Computed values

According to r2SCAN+rVV10, a rutile cell of 16 TiO₂ formula units with 1 Ti replaced with Y and 1 Li inserted interstitially (most favorable arrangement found, P1 symmetry, no external stress) (remark: not checked against measurements; the rutile cell can't hold a distortion that may lower it) has a mean bond length of Ti of 1.949 Å, a shortest bond of Ti of 1.814 Å, an effective coordination number of Ti of 5.7, a largest displacement of Ti from its ideal site of 0.26 Å, a mean bond length of Y of 2.195 Å and a shortest bond of Y of 2.152 Å.